DFT results

Sc6GeSe3S2 (space group C2/m) by DFT-r2SCAN -> unscreened plasma energy of the conduction electrons 3.95 eV, lowest principal unscreened plasma frequency 3.32 eV, energy of the lowest-lying plasmon 18.40 eV, solar absorptance αs (opaque) 53 %, visible light transmittance of a 10 nm film 52 %, bandwidth of hyperbolic dispersion 0.00 eV
Sc3NiGa3 (space group C2/m) by DFT-r2SCAN -> Im ε_inter at ħω = 0.5 eV 53, Im ε_inter at ħω = 0.75 eV 46, Im ε_inter at ħω = 1 eV 38, Im ε_inter at ħω = 1.25 eV 30, Im ε_inter at ħω = 1.5 eV 23, Im ε_inter at ħω = 2 eV 15
intermetallic Ba8Ag3Au (space group R-3m) by r2SCAN+rVV10 -> free-carrier plasma frequency 1.90 eV, Fermi velocity vF (rms) 3.13 ×10⁵ m/s, product of resistivity and mean free path 44.8 ×10⁻¹⁶ Ω m², minimum unscreened plasma frequency 1.71 eV, ħω_p (max) 1.99 eV, electrical resistivity times electron mean free path (ρ·λ) for transport along the best axis 40.8 ×10⁻¹⁶ Ω m²
intermetallic BaNi2Zn9 (space group I41/amd) by DFT-r2SCAN -> volume per atom 15.8 A^3/atom
CsAsTeO6 (space group P312) by DFT-HSE06 -> calculated lowest direct bandgap 5.08 eV, calculated band gap including spin-orbit coupling 4.79 eV, calculated SOC-corrected minimum direct gap 5.08 eV
SrY2TiN4 (strontium yttrium titanium nitride) (space group Cmcm) by DFT-r2SCAN -> average electron effective mass 0.48 m_0
intermetallic FePt (space group I41/amd) by DFT-r2SCAN -> CIELAB lightness L* 80, CIELAB red-green coordinate a* 3, CIELAB b* -3, CIELAB chroma C* 4
Y2Co2Al (space group C2/c) by DFT-r2SCAN -> 4d-projected electron count per Y site in the occupied bands 2.1, mean energy of the filled yttrium 4d states measured from the Fermi level -2.03 eV, 3d-projected electron count per Co site in the occupied bands 7.9, mean energy of the filled cobalt 3d states measured from the Fermi level -1.76 eV, 3p-projected electron count per Al site in the occupied bands 2.4, mean energy of the filled aluminum 3p states measured from the Fermi level -2.39 eV